Simulation summary

Ba2PrAlSe5 (Cmc21) by r2SCAN+rVV10 -> E_form -2.0 eV atom⁻¹